First-principles data

HfZr2Ti3N6 (C2/m, No. 12) by WC (remark: doubtful: it includes the strain energy of another functional's geometry) → HfTiN2–ZrTiN2 mixing energy (R-3m endmembers as reference) -0.213 meV per atom